orthorhombic Zr2TiNi4Si4 (Imm2, No. 44) / WC / calculated band gap: 0.00 eV